| formula | system | functional | remark | transition-state Ru–C bond length for the bond being broken [angstrom] | abs(ν_imag) at the TS, rigid slab [cm-1] | net Bader charge of the adsorbate at the transition state [e] | change in forward activation energy on including zero-point energy [eV] |
|---|---|---|---|---|---|---|---|
| *RuCl2(CO)3 decomposition to *RuCl2(CO)2 + *CO over the Al-terminated (100) facet of RuAl already covered by 13.0 H adatoms per nm² | slab area 1.07 × 10⁻¹⁴ cm² per cell | rev-vdW-DF2 | the barrier may be too high, as the path starts above the reactants' lowest state; the layer rearranges into a higher form than its reference, and a lower one may exist | 3.06 | 99 | -2.44 | -0.05 |